the gas-phase formation of Ta(CH₃O)₂(OH)₃ and CH₃OH from Ta(CH₃O)₃(OH)₂ and H₂O by protonolysis was studied in ωB97X-D3(BJ), where its Ta-O distance (new bond, first product) equals 1.95 Å, its BO_Mayer(Ta–O) of the new bond in product 1 equals 1.06, its q_Hirshfeld(Ta) in product 1 equals 0.87 e, its new H–O bond length in the second product equals 0.96 Å and its Mayer bond order between the newly bonded H and O atoms in the second product equals 0.98.